* Ti (space group Fm-3m): MEAM (force field) energy relative to the hcp structure 48.24 meV/atom
* Cu: DFT (PBEsol) (remark: doubtful: it includes the strain energy of another functional's geometry) energy relative to the hcp structure -9.37 meV/atom